First-principles data

[ωB97M-V/C-PCM//B3LYP-D4] hydrolytic cleavage of the Si-Si bond of SiH(SiH₃)F-SiH₃ in liquid water (cluster model for Si), 3 further explicit waters, in pure water, associative path (remark: this method missed its lab check): Gibbs energy change ΔG for forming the prereaction complex from the separated reactants at 25 °C = 17.9 kJ/mol, Gibbs energy of the addition intermediate at 25 °C measured from the isolated reactants = 82.6 kJ/mol, Gibbs energy at 25 °C of the second activated complex (Si–Si bond scission and 2 hydrogen transfers) taking the separated reactants as zero = 102.5 kJ/mol, ΔG(separated reactants → product complex) at 25 °C = -83.9 kJ/mol